Calculated properties

Q: What does DFT (r2SCAN) give for NaHSeO<sub>4</sub> in P2<sub>1</sub>/c, monoclinic?
A: The nearest-neighbour bond length d(H–O) is 1.00 angstrom, the nearest-neighbour bond length d(Se–O) is 1.62 angstrom and the nearest-neighbour bond length d(Na–O) is 2.36 angstrom.

Q: What does r2SCAN+rVV10 give for C<sub>13</sub>H<sub>9</sub>BCl<sub>3</sub>N in P-1, triclinic?
A: The nearest-neighbour bond length d(C–H) is 1.08 angstrom, the shortest C–C bond length is 1.36 angstrom, the nearest-neighbour bond length d(C–N) is 1.38 angstrom, the nearest-neighbour bond length d(B–N) is 1.59 angstrom and the nearest-neighbour bond length d(B–Cl) is 1.86 angstrom.

Q: What does DFT (r2SCAN) give for TiFe<sub>4</sub>P<sub>2</sub> in P4<sub>2</sub>/mnm, tetragonal?
A: The nearest-neighbour bond length d(Fe–P) is 2.26 angstrom and the nearest-neighbour bond length d(Ti–P) is 2.68 angstrom.

Task: estimate the r2SCAN+rVV10 result for GaI<sub>2</sub> in C2/m, monoclinic.
Answer: shortest Ga–Ga bond length 2.42 angstrom and nearest-neighbour bond length d(Ga–I) 2.52 angstrom

Q: What does DFT (r2SCAN) give for Y<sub>6</sub>NiZn<sub>5</sub> in Cmmm, orthorhombic?
A: The nearest-neighbour bond length d(Y–Ni) is 2.99 angstrom and the nearest-neighbour bond length d(Y–Zn) is 3.02 angstrom.

Task: estimate the DFT (r2SCAN) result for MgPd2Al2 in P4/mbm.
Answer: nearest-neighbour bond length d(Pd–Al) 2.58 angstrom and nearest-neighbour bond length d(Mg–Pd) 2.76 angstrom

Task: estimate the r2SCAN+rVV10 result for V<sub>2</sub>Se<sub>3</sub> in C2/m, monoclinic.
Answer: nearest-neighbour bond length d(V–Se) 2.45 angstrom

Task: estimate the DFT (r2SCAN) result for InNb<sub>2</sub>S<sub>4</sub> in Imm2, orthorhombic.
Answer: nearest-neighbour bond length d(Nb–S) 2.47 angstrom and nearest-neighbour bond length d(In–S) 2.99 angstrom

Q: What does DFT (r2SCAN) give for La<sub>8</sub>RhAl<sub>2</sub> in Immm, orthorhombic?
A: The nearest-neighbour bond length d(La–Rh) is 2.85 angstrom, the shortest La–La bond length is 3.27 angstrom and the nearest-neighbour bond length d(La–Al) is 3.37 angstrom.

Q: What does DFT (r2SCAN) give for YGe in Cmcm, orthorhombic?
A: The shortest Ge–Ge bond length is 2.62 angstrom and the nearest-neighbour bond length d(Y–Ge) is 2.98 angstrom.

Q: What does DFT (r2SCAN) give for Hf<sub>2</sub>SnN in R3m, rhombohedral?
A: The nearest-neighbour bond length d(Hf–N) is 2.25 angstrom and the nearest-neighbour bond length d(Hf–Sn) is 3.02 angstrom.

Task: estimate the r2SCAN+rVV10 result for Cs<sub>2</sub>YNpS<sub>4</sub> in P2/m, monoclinic.
Answer: nearest-neighbour bond length d(Y–S) 2.77 angstrom, nearest-neighbour bond length d(Np–S) 2.82 angstrom and nearest-neighbour bond length d(Cs–S) 3.45 angstrom

Q: What does DFT (r2SCAN) give for YScNi2Zn in Imm2?
A: The shortest Ni–Ni bond length is 2.41 angstrom, the nearest-neighbour bond length d(Ni–Zn) is 2.51 angstrom, the nearest-neighbour bond length d(Sc–Ni) is 2.70 angstrom and the nearest-neighbour bond length d(Y–Ni) is 2.72 angstrom.